When Sc3Ni4Ge4 in Immm is calculated with r2SCAN meta-GGA, the elastic constant (C44) is 78.2 GPa, the elastic constant (C55) is 77.9 GPa and the elastic constant (C66) is 92.0 GPa. When Sc₄Nb₂Ga₃C₃ in C2/c, No. 15 is calculated with r2SCAN meta-GGA, the states at the Fermi level per eV per atom of its element (Sc 3d) is 0.48, the states at the Fermi level per eV per atom of its element (Nb 4d) is 0.65, the states at the Fermi level per eV per atom of its element (Ga 4s) is 0.035, the states at the Fermi level per eV per atom of its element (Ga 4p) is 0.22 and the states at the Fermi level per eV per atom of its element (C 2p) is 0.11.